First-principles data

## substitutional Au on the Ru site in amorphous Ru72B28, mean of the per-site values
r²SCAN results
remark: this method missed its lab check; a learned potential made the glass; some hops end in hardly any well; some hops differ from the host atom's; sites were chosen for an easy hop of the host's atom
activation energy of the vacancy hop relative to Ru's own (barrier difference less binding): -0.76 eV